Calculated properties

the gas-phase ion-pair formation e⁻ + ScEt2(NH2) → ScEt(NH2)⁺ (rearranged) + C2H5⁻ + e⁻ was studied in CCSD(T)//ωB97X-D3(BJ) (remark: not checked against measurements), where its reaction threshold energy from thermochemistry at 0 K equals 8.74 eV.
the gas-phase ion-pair formation e⁻ + Mg(OH)(Me-amd) → Mg(Me-amd)⁺ + OH⁻ + e⁻ (Me-amd: N,N'-dimethylacetamidinato) was studied in PBE0-D3(BJ)//ωB97X-D3(BJ) (remark: not checked against measurements), where its reaction threshold energy from thermochemistry at 0 K equals 8.95 eV.
the gas-phase ion-pair formation e⁻ + Fe(acac)3 → Fe(acac)2⁺ + acac⁻ + e⁻ (acac: acetylacetonato) was studied in PBE0-D3(BJ)//ωB97X-D3(BJ) (remark: not checked against measurements), where its reaction threshold energy from thermochemistry at 0 K equals 6.03 eV.
Within r²SCAN-D4//ωB97X-D3(BJ), the gas-phase dissociative ionization e⁻ + W(CO)5(PMe3) → W(CO)5 + PMe3⁺ + 2 e⁻ (remark: not checked against measurements) is found to have a reaction threshold energy from thermochemistry at 0 K of 9.81 eV.
the gas-phase dissociative electron attachment e⁻ + BMe2(CH2Ph) → BMe2⁻ + CH2Ph was studied in CCSD(T)//ωB97X-D3(BJ) (remark: not checked against measurements), where its reaction threshold energy from thermochemistry at 0 K equals 3.77 eV.
the gas-phase ion-pair formation e⁻ + Fe(CO)$_{3}$(py) → Fe(CO)$_{3}$⁻ + pyridine⁺ + e⁻ (py: pyridine) was studied in ωB97M-V//ωB97X-D3(BJ) (remark: not checked against measurements; far from the other functionals; a ground state's spin is unsure), where its reaction threshold energy from thermochemistry at 0 K equals 9.08 eV.
the gas-phase dissociative ionization e⁻ + Hf(EtCp)(NMe2)3 → Hf(EtCp)(NMe2)2 + NMe2⁺ (rearranged) + 2 e⁻ was studied in PBE0-D3(BJ)//ωB97X-D3(BJ) (remark: not checked against measurements), where its reaction threshold energy from thermochemistry at 0 K equals 9.59 eV.
Within CCSD(T)//ωB97X-D3(BJ), the gas-phase dissociative electron attachment e⁻ + GeMe2(tBu) → GeMe(tBu)⁻ + CH3 (remark: not checked against measurements) is found to have a reaction threshold energy from thermochemistry at 0 K of 1.40 eV.
Within CCSD(T)//ωB97X-D3(BJ), the gas-phase ion-pair formation e⁻ + Mg(EtCp)F → Mg(EtCp)⁺ + F⁻ + e⁻ (remark: not checked against measurements) is found to have a reaction threshold energy from thermochemistry at 0 K of 9.21 eV.
the gas-phase ion-pair formation e⁻ + BMe2(Me-amd) → BMe2⁺ + Me-amd⁻ + e⁻ (Me-amd: N,N'-dimethylacetamidinato) was studied in ωB97M-V//ωB97X-D3(BJ) (remark: not checked against measurements), where its reaction threshold energy from thermochemistry at 0 K equals 9.34 eV.
the gas-phase ion-pair formation e⁻ + IrCp(NCMe) → IrCp⁻ + MeCN⁺ + e⁻ (NCMe: acetonitrile) was studied in PBE0-D3(BJ)//ωB97X-D3(BJ) (remark: not checked against measurements), where its reaction threshold energy from thermochemistry at 0 K equals 13.83 eV.
the gas-phase dissociative ionization e⁻ + TiH(iPr)3 → Ti(iPr)3⁺ (rearranged) + H + 2 e⁻ was studied in ωB97M-V//ωB97X-D3(BJ) (remark: not checked against measurements), where its reaction threshold energy from thermochemistry at 0 K equals 8.09 eV.
Within B2GP-PLYP-D3(BJ)//ωB97X-D3(BJ), dissociative attachment of an electron to the isolated 1:1 pyridine adduct of Pt(CO)$_{3}$ to give the Pt(CO)$_{3}$⁻ anion and free pyridine (py: pyridine) (remark: not checked against measurements) is found to have a reaction threshold energy from thermochemistry at 0 K of -0.87 eV.
Within PBE0-D3(BJ)//ωB97X-D3(BJ), the gas-phase ion-pair formation e⁻ + Fe(C6H6)(C4H6) → Fe(C6H6)⁻ + 1,3-C4H6⁺ + e⁻ (ligand: butadiene) (remark: not checked against measurements; the double hybrid and the other functionals disagree; a ground state's spin is unsure) is found to have a reaction threshold energy from thermochemistry at 0 K of 10.30 eV.
the gas-phase ion-pair formation e⁻ + GaCp3 → GaCp2⁺ + Cp⁻ + e⁻ was studied in ωB97M-V//ωB97X-D3(BJ) (remark: not checked against measurements), where its reaction threshold energy from thermochemistry at 0 K equals 6.43 eV.
the gas-phase dissociative electron attachment e⁻ + LaH(iPr)2 → LaH(iPr) + iPr⁻ was studied in CCSD(T)//ωB97X-D3(BJ) (remark: not checked against measurements), where its reaction threshold energy from thermochemistry at 0 K equals 2.75 eV.
the gas-phase ion-pair formation e⁻ + Co(vtms)(CO)2(NO) → Co(vtms)(CO)(NO)⁻ + CO⁺ + e⁻ (vtms: vinyltrimethylsilane) was studied in ωB97M-V//ωB97X-D3(BJ) (remark: not checked against measurements; the double hybrid and the other functionals disagree; spin-contaminated), where its reaction threshold energy from thermochemistry at 0 K equals 14.01 eV.
Within ωB97M-V//ωB97X-D3(BJ), the gas-phase dissociative ionization e⁻ + NbCl5(SMe2) → NbCl4(SMe2) + Cl⁺ + 2 e⁻ (remark: not checked against measurements) is found to have a reaction threshold energy from thermochemistry at 0 K of 15.69 eV.
gas-phase electron-attachment dissociation of SeH[N(SiMe3)2] into SeH + [N(SiMe3)2]⁻ (hmds: bis(trimethylsilyl)amido) was studied in B2GP-PLYP-D3(BJ)//ωB97X-D3(BJ) (remark: not checked against measurements), where its reaction threshold energy from thermochemistry at 0 K equals -0.01 eV.
the gas-phase ion-pair formation e⁻ + In(MeCp)Me → InMe⁺ + MeCp⁻ + e⁻ was studied in CCSD(T)//ωB97X-D3(BJ) (remark: not checked against measurements), where its reaction threshold energy from thermochemistry at 0 K equals 6.90 eV.
Within ωB97M-V//ωB97X-D3(BJ), the gas-phase dissociative electron attachment e⁻ + SeMe(tBu) → SeMe + tBu⁻ (remark: not checked against measurements) is found to have a reaction threshold energy from thermochemistry at 0 K of 2.57 eV.
the gas-phase dissociative electron attachment e⁻ + SbCl2(OtBu) → SbCl2 + OtBu⁻ was studied in PBE0-D3(BJ)//ωB97X-D3(BJ) (remark: not checked against measurements), where its reaction threshold energy from thermochemistry at 0 K equals 1.31 eV.
the gas-phase dissociative ionization e⁻ + TiCpBr2 → TiBr2 + Cp⁺ + 2 e⁻ was studied in CCSD(T)//ωB97X-D3(BJ) (remark: not checked against measurements; some of this molecule's thresholds have a large triples correction), where its reaction threshold energy from thermochemistry at 0 K equals 12.67 eV.
the gas-phase dissociative ionization e⁻ + HfH(NMe2)2 → Hf(NMe2)2 + H⁺ + 2 e⁻ was studied in CCSD(T)//ωB97X-D3(BJ) (remark: not checked against measurements), where its reaction threshold energy from thermochemistry at 0 K equals 16.42 eV.
the gas-phase dissociative ionization e⁻ + SiF3(hmds) → SiF3⁺ + hmds + 2 e⁻ (hmds: bis(trimethylsilyl)amido) was studied in PBE0-D3(BJ)//ωB97X-D3(BJ) (remark: not checked against measurements), where its reaction threshold energy from thermochemistry at 0 K equals 14.41 eV.
Within CCSD(T)//ωB97X-D3(BJ), the gas-phase ion-pair formation e⁻ + AsCl2(NHtBu) → AsCl(NHtBu)⁺ + Cl⁻ + e⁻ (remark: not checked against measurements) is found to have a reaction threshold energy from thermochemistry at 0 K of 6.50 eV.
Within B2GP-PLYP-D3(BJ)//ωB97X-D3(BJ), the electron-impact appearance of Cl⁺ from gaseous LaCl$_{3}$(py), with neutral LaCl$_{2}$(py) and 2 e⁻ as co-products (py: pyridine) (remark: not checked against measurements) is found to have a reaction threshold energy from thermochemistry at 0 K of 17.98 eV.
the gas-phase dissociative ionization e⁻ + SbH(iPr)2 → Sb(iPr)2 + H⁺ + 2 e⁻ was studied in PBE0-D3(BJ)//ωB97X-D3(BJ) (remark: not checked against measurements), where its reaction threshold energy from thermochemistry at 0 K equals 16.38 eV.
Within CCSD(T)//ωB97X-D3(BJ), the gas-phase dissociative ionization e⁻ + BF3(py) → BF3⁺ + pyridine + 2 e⁻ (py: pyridine) (remark: not checked against measurements) is found to have a reaction threshold energy from thermochemistry at 0 K of 16.63 eV.
Within ωB97M-V//ωB97X-D3(BJ), the gas-phase dissociative electron attachment e⁻ + Sc(SMe)3 → Sc(SMe)2 + SMe⁻ (remark: not checked against measurements) is found to have a reaction threshold energy from thermochemistry at 0 K of 1.92 eV.
Within B2GP-PLYP-D3(BJ)//ωB97X-D3(BJ), the gas-phase dissociative electron attachment e⁻ + MgCp(NHtBu) → MgCp⁻ + NHtBu (remark: not checked against measurements) is found to have a reaction threshold energy from thermochemistry at 0 K of 2.38 eV.
the gas-phase ion-pair formation e⁻ + TiPh(OMe)3 → TiPh(OMe)2⁺ (rearranged) + OCH3⁻ + e⁻ was studied in PBE0-D3(BJ)//ωB97X-D3(BJ) (remark: not checked against measurements), where its reaction threshold energy from thermochemistry at 0 K equals 9.05 eV.